Simulation summary

Compound, Symmetry, System, Functional, Result
Na2BiFeO4, P2/m, -, MACE-MPA-0 (machine-learned potential), elastic Debye temperature 403.1 K
Rh3Ni3Ru2Al8, P4/mmm, "(001) biaxial strain, ε = +0.5%", r2SCAN, lattice constant a 4.159 Å; lattice constant c 11.82 Å; density 7.332 g/cm³; mean distance to the nearest neighbour 2.546 Å; shortest distance from Ni to its first shell of neighbours 2.539 Å; longest distance from Ni to its first shell of neighbours 2.547 Å
D019 Ti3Sn, P6_3/mmc, -, HSE06, volume 18 Å³ per atom
Na2CdPbO4, P2/m, -, PBEsol, electron effective mass 0.28 electron masses
HgCd3Se3Te, P3m1, -, PET-OMat-S (machine-learned potential), formation energy -0.5 eV per atom
B5N4Sb, Imm2, -, HSE06, theoretical band gap 0.0 eV
Rb4O8ICl3, Imm2, "+2% uniaxial strain along [010], other dimensions held", HSE06, theoretical band gap 3.1 eV
V2TaC2, C2/c, -, r2SCAN, density 9.154 g/cm³; mean distance to the nearest neighbour 2.022 Å; lattice constant a 5.212 Å; lattice constant b 8.759 Å; lattice constant c 5.217 Å; β of the conventional cell 110.8 °